{"compound": "CaLaPdGe2", "space_group": "C2/m, monoclinic", "method": "r2SCAN meta-GGA", "ω_p [eV]": 2.34, "root mean square (RMS) electron velocity on the Fermi surface [×10⁵ m/s]": 3.46, "bulk resistivity × electron mean free path [×10⁻¹⁶ Ω m²]": 34.1, "smallest principal plasma frequency [eV]": 1.65, "plasma frequency along the direction where it is highest [eV]": 2.90, "figure of merit ρλ along the optimal transport axis [×10⁻¹⁶ Ω m²]": 26.3}